compound; theory; remark; calculated E_g excluding tail states [eV]
a-Si₀.₁₉Se₀.₈₁; HSE06; a learned potential made the glass; 2.58
a-Ge₀.₃₉Se₀.₄₂₁S₀.₁₈₉; HSE06; a learned potential made the glass; 2.23